According to DD-PBE0 on HSE06 geometries, the N$_\text{i}$-O$_\text{i}$ complex in silicon (charge 0, spin 1/2, about Cs symmetry, nucleus: Si with 1 N at 1.72 Å and 2 Si at 2.29 Å, with the most spin) (remark: this charge is never the stable one) has a Voronoi spin population of the atom of 0.386 electrons.